HSE06+BSE gives LaO6TaTi (space group P-31c) (remark: doubtful) a binding energy of the lowest zero-momentum exciton of 0.820 eV, a spectral position of the lowest-energy bright exciton of 4.438 eV and a refractive index at λ = 589 nm from the Bethe–Salpeter equation of 2.237. HSE06+BSE gives wolframite-type GaO4Ta a binding energy of the lowest zero-momentum exciton of 0.696 eV, a spectral position of the lowest-energy bright exciton of 4.853 eV and a refractive index at λ = 589 nm from the Bethe–Salpeter equation of 2.173. HSE06+BSE predicts that Ba2Nb2O8Sr (space group R-3m) has a binding energy of the lowest zero-momentum exciton of 1.014 eV, a spectral position of the lowest-energy bright exciton of 5.083 eV and a refractive index at λ = 589 nm from the Bethe–Salpeter equation of 1.983. HSE06+BSE predicts that BeS (space group P-3m1) (-3% (0001) biaxial strain, out-of-plane dimension fixed) has a binding energy of the lowest zero-momentum exciton of 0.553 eV and a refractive index at λ = 589 nm from the Bethe–Salpeter equation of 2.357. G0W0+BSE gives Ca2O7Sb2 (space group C2/m) a binding energy of the lowest zero-momentum exciton of 1.209 eV, a spectral position of the lowest-energy bright exciton of 4.745 eV and a refractive index at λ = 589 nm from the Bethe–Salpeter equation of 1.764. HSE06+BSE predicts that RbH2I (space group Pmmn) (on the lattice of CsH2I) has a binding energy of the lowest zero-momentum exciton of 1.278 eV, a spectral position of the lowest-energy bright exciton of 4.020 eV and a refractive index at λ = 589 nm from the Bethe–Salpeter equation of 1.843. HSE06+BSE gives C2CsO2 (space group C2/m) a binding energy of the lowest zero-momentum exciton of 2.903 eV. HSE06+BSE gives Ba2LaNbO6 (space group R-3) (+1.6% (0001) biaxial strain, out-of-plane dimension fixed) (remark: doubtful) a binding energy of the lowest zero-momentum exciton of 0.717 eV, a spectral position of the lowest-energy bright exciton of 4.165 eV and a refractive index at λ = 589 nm from the Bethe–Salpeter equation of 2.240. HSE06+BSE gives tetragonal SrHfO3 (space group I4/mcm) a binding energy of the lowest zero-momentum exciton of 0.560 eV and a refractive index at λ = 589 nm from the Bethe–Salpeter equation of 2.133. HSE06+BSE predicts that IF3 (space group Cmc21) has a binding energy of the lowest zero-momentum exciton of 1.758 eV. HSE06+BSE predicts that F6PbRb2Zn (space group Fm-3m) (P = 5 GPa) has a binding energy of the lowest zero-momentum exciton of 1.097 eV, a spectral position of the lowest-energy bright exciton of 5.232 eV and a refractive index at λ = 589 nm from the Bethe–Salpeter equation of 1.722. G0W0+BSE gives Ba2AlNbO6 (space group Fm-3m) (on the lattice of Ba2AlBiO6) a binding energy of the lowest zero-momentum exciton of 1.047 eV and a refractive index at λ = 589 nm from the Bethe–Salpeter equation of 2.117.